Computed values

When lanthanum tungsten nitride (LaWN3) in R3c, no. 161 is calculated with r²SCANh, the atomic volume is 12.9 Å3/atom. When Rb2Mn3Te4 in Ibam, no. 72 is calculated with r2SCAN, the atomic volume is 34.0 Å3/atom.